Simulation summary

tetragonal Al₃P₂Sb [I-4m2, No. 119], +1% uniaxial strain along [001]
functional: PET-MAD-S 1.6+D3(BJ) (machine-learned potential)
mean lattice thermal conductivity at 300 K: 31.30 W/(m K)
lattice thermal conductivity across the c axis at 300 K: 35.97 W/(m K)
mean lattice thermal conductivity at 300 K with a single isotope of each element: 31.70 W/(m K)